First-principles data

formula & space group & system & method & remark & result \\
\hline
β-Si$_3$N$_4$(0001) with 6.0 NH$_2$/nm² and 6.0 NH/nm² & - & band of the symmetric C-H stretch of CH3 bonded to N (4 modes per cell) at the reacting site after the step N-H* + Hf(NMe2)4 → N-Hf(NMe2)3* + HNMe2, 1.5 nm² cell & rev-vdW-DF2 & such values missed their lab check in r2SCAN+rVV10; the product may have lower forms & harmonic wavenumber (intensity-weighted mean) 2827 cm-1 \\
w-AlN & - & vacancy-hydrogen pair (V$_{\mathrm{Al}}$–H$_{\mathrm{i}}$), charge 0, Cs symmetry, local vibrational mode: the 3rd highest of 3, a bend or wag of H across its bond to N & RPBE at r2SCAN's lattice & the ground state's spin is unsure & harmonic wavenumber 941 cm-1 \\
Si(001)-(2×1) surface terminated with hydrogen except at the reaction site & - & band of the symmetric Ge-H stretch of GeH3 bonded to Ge (2 modes per cell) at the reacting site after the step Ge2H6(g) → GeH3* + GeH3* (at neighbouring atoms of two dimers in one row (bare Ge and bare Ge)), 2.4 nm² cell & PBEsol & the product may have lower forms & harmonic wavenumber (intensity-weighted mean) 2056 cm-1 \\
gaseous COBr2 & - & name: carbonyl bromide & ωB97X-D3(BJ) & - & harmonic wavenumber (mode 1 of 6 in ascending order) 186 cm-1; harmonic wavenumber (mode 2 of 6 in ascending order) 367 cm-1; harmonic wavenumber (mode 3 of 6 in ascending order) 455 cm-1; harmonic wavenumber (mode 4 of 6 in ascending order) 537 cm-1; harmonic wavenumber (mode 5 of 6 in ascending order) 798 cm-1; harmonic wavenumber (mode 6 of 6 in ascending order) 1907 cm-1 \\
bare Ru(0001) & - & band of the antisymmetric deformation of CH3 bonded to three Ru (the higher in wavenumber of 2 such; one mode per cell) at the reacting site before the step Me* + H* → CH4 (earlier: CH4 dissociates at a bond to H), 1.0 nm² cell & r2SCAN+rVV10 & such values missed their lab check in r2SCAN+rVV10 & harmonic wavenumber 1349 cm-1; harmonic wavenumber with D in place of H 978 cm-1 \\
alpha-Al$_2$O$_3$ & - & carbon-germanium pair (C$_{\mathrm{O}}$–Ge$_{\mathrm{Al}}$), charge -1, C1 symmetry, local vibrational mode: the highest of 2 & RPBE at r2SCAN's lattice & its lab check passed, but had no case like this & harmonic wavenumber 1077 cm-1 \\
monoclinic ZrO2 & P21/c & Si on Zr's site next to interstitial H, charge +1, C1 symmetry, local vibrational mode: the 2nd highest of 6, a bend or wag of H across its bond to O & PBEsol at r2SCAN's lattice & - & harmonic wavenumber 1070 cm-1 \\
α-cristobalite SiO2(101) with 4.9 single silanols per nm² & - & band of the antisymmetric deformation of SiH3 bonded to O (2 modes per cell) at the reacting site after the step Hf-O-H* + SiH3(NiPr2) → Hf-O-SiH3* + HNiPr2 (earlier: HfCl4 binds at O-H and loses Cl as HCl, then H2O replaces the grafted group's Cl with OH, releasing HCl (three times)), 1.6 nm² cell & r2SCAN+rVV10 & such values missed their lab check in r2SCAN+rVV10; the product may have lower forms & harmonic wavenumber (intensity-weighted mean) 963 cm-1; harmonic wavenumber with D in place of H 697 cm-1 \\